| Compound | Space group | Case | Theory | Remark | Substitution energy [eV] |
|---|---|---|---|---|---|
| Zr3Ge3N8 | R3 | C_N center (next to 3 Ge), sublattice concentration 1/16 | GGA-PBEsol | doubtful: it includes the strain energy of another functional's geometry | 2.27 |
| NbTaAl2O8 | Cm | Ge_Al center (site 1 of 2), sublattice concentration 1/6 | SevenNet-0 (machine-learned potential) | - | 4.40 |
| WTaS4 | P-6m2 | Nb_Ta center, sublattice concentration 1/4 | PET-OMat-S (machine-learned potential) | doubtful: it includes the strain energy of another functional's geometry | 0.12 |
| Al2InP3 | P3m1 | Pb_In center, biaxially strained by -2.4% in the (0001) plane ({111} in cubic notation), substituted fraction 1/4 | GGA-PBEsol | - | 1.63 |
| Sn4As3 | R-3m | Si substituting for As (site 1 of 2), 1 in 12 | optB88-vdW | doubtful: it includes the strain energy of another functional's geometry | 0.95 |
| antiperovskite Y3TlC | Pm-3m | In substituting for Tl, 1 in 8 | MACE-MPA-0 (machine-learned potential) | - | -0.26 |
| Pt3SSe5 | Cm | Sb_Se center (site 5 of 5), sublattice concentration 1/15 | rev-vdW-DF2 | - | 0.02 |
| hexagonal-diamond Ge | - | As_Ge center, sublattice concentration 1/36 | r2SCAN+D3(BJ) | doubtful: it includes the strain energy of another functional's geometry | 0.57 |
| ZnCdTe2 | P1 | Al_Zn center (site 2 of 2), sublattice concentration 1/8 | PET-OMat-S (machine-learned potential) | - | 0.42 |
| Mg5Au | R32 | Ag substituting for Au, 1 in 4 | GGA-PBE | doubtful: it includes the strain energy of another functional's geometry | 0.80 |
| face-centered tetragonal In | - | Zn_In center, sublattice concentration 1/27 | GGA-PBEsol | - | 0.44 |
| CuBa2HgO4 | P4/mmm | Sb_Hg center, sublattice concentration 1/4 | LDA | doubtful | -0.50 |
| GaAl3O6 | Cm | Zn_Ga center, sublattice concentration 1/4 | LDA | doubtful: it includes the strain energy of another functional's geometry | 2.98 |
| InGaP2 | R3m | Sn substituting for In (site 1 of 2), 1 in 8 | MACE-MPA-0 (machine-learned potential) | - | 0.65 |
| wurtzite MgO | P63mc | Ga substituting for Mg, 1 in 18 | LDA | doubtful: it includes the strain energy of another functional's geometry | 2.65 |
| Co3RuSi4 | R3 | Ge substituting for Si (next to 6 Co, 1 Ru and 6 Si), 1 in 16 | GGA-PBEsol | - | 0.87 |
| TiHfN | Cmmm | Zr_Hf center, sublattice concentration 1/8 | WC | doubtful: it includes the strain energy of another functional's geometry | 0.03 |
| Sr3Si2Sb4 | C2/c | Se_Sb center (next to 1 Si), sublattice concentration 1/16 | PET-OMAD-S+D3(BJ) (machine-learned potential) | - | -1.53 |
| RuFe7 | P-6m2 | Cu_Fe center (site 3 of 3), sublattice concentration 1/21 | MACE-MPA-0 (machine-learned potential) | - | 0.05 |
| LaIrGe3 | I4mm | Sb substituting for Ge (5-fold site), 1 in 15 | r2SCAN+SOC | doubtful: it includes the strain energy of another functional's geometry | 0.38 |
| BiAg2O3 | Pc | Hg_Ag center (site 1 of 4), sublattice concentration 1/8 | revPBE | doubtful: it includes the strain energy of another functional's geometry | -0.74 |
| GeC | P3m1 | N substituting for C (site 4 of 5), 1 in 20 | r2SCAN+D3(BJ)-ATM | doubtful | 0.54 |
| Ba2KAsBr2 | Amm2 | Sr_Ba center, sublattice concentration 1/8 | PW91 | doubtful: it includes the strain energy of another functional's geometry | 0.12 |
| Al7P3As4 | C2 | Ge_Al center (site 2 of 4), sublattice concentration 1/14 | GGA-PBE | - | 1.91 |
| As2Te3 | C2/m | Pb_As center (next to 6 Te), sublattice concentration 1/12 | PBE+D3(BJ) | - | 0.01 |
| Nb2AsP | Imm2 | S_As center, sublattice concentration 1/9 | r²SCAN | - | -0.90 |
| InBP2 | R3m | Al_In center, sublattice concentration 1/7 | PET-OMat-S (machine-learned potential) | - | -1.45 |
| Ge5Si7 | P3m1 | P_Si center (site 6 of 7), sublattice concentration 1/21 | SevenNet-l3i5 (machine-learned potential) | - | 0.31 |
| In2CS | R3m | Ga substituting for In (4-fold site), 1 in 26 | PET-OMat-S (machine-learned potential) | - | -0.47 |
| PtSeTe | P3m1 | Br substituting for Se, 1 in 9 | GGA-PBE | doubtful: it includes the strain energy of another functional's geometry | 0.32 |
| PbSnSe2Te | R3m | Br substituting for Te, 1 in 7 | optB88-vdW | doubtful: it includes the strain energy of another functional's geometry | -1.58 |
| zinc-blende CuCl | F-43m | Se_Cl center, sublattice concentration 1/16 | GGA-PBEsol | - | 0.67 |